DFT results

formula, symmetry, theory, result
SrBiO2(NO3), Cm, r2SCAN, mean Bader basin volume (Sr) 17.1 Å³; mean Bader basin volume (Bi) 23.3 Å³; mean Bader basin volume (N) 6.0 Å³; mean Bader basin volume (O) 14.7 Å³
ZrPd6In5, Immm, r2SCAN, plasma frequency 3.85 eV; rms Fermi velocity 5.29 ×10⁵ m/s; resistivity times mean free path 18.9 ×10⁻¹⁶ Ω m²; lowest plasma frequency 2.69 eV; highest plasma frequency 4.57 eV; resistivity times mean free path along best axis 14.3 ×10⁻¹⁶ Ω m²
monoclinic Au₈MgGe₂, C2/m, r2SCAN, "electrons per atom (filled shells, Au 5d) 9.7; band centre from the Fermi level (filled shells, Au 5d) -4.70 eV; electrons per atom (filled shells, Ge 4s) 1.7; band centre from the Fermi level (filled shells, Ge 4s) -8.37 eV; electrons per atom (filled shells, Ge 4p) 2.8; band centre from the Fermi level (filled shells, Ge 4p) -4.09 eV"
monoclinic PuMgK₂Se₄, P2/m, r²SCAN+rVV10, net moment 0.00 μB per atom
orthorhombic Ga₂NiLu, Cmcm, r2SCAN, "electrons per atom (filled shells, Ga 4s) 1.0; band centre from the Fermi level (filled shells, Ga 4s) -6.82 eV; electrons per atom (filled shells, Ga 4p) 2.3; band centre from the Fermi level (filled shells, Ga 4p) -3.18 eV"
rhombohedral Cu₆As, R3̄m, r2SCAN, resistivity times mean free path along worst axis 11.4 ×10⁻¹⁶ Ω m²
monoclinic Sc₄NBrCl₄, C2/m, r2SCAN, colour CIELAB (L*) 69; colour CIELAB (a*) -14; colour CIELAB (b*) 13; colour CIELAB (C*) 19
KCeCl5, C2/c, r²SCAN+rVV10, theoretical band gap 1.65 eV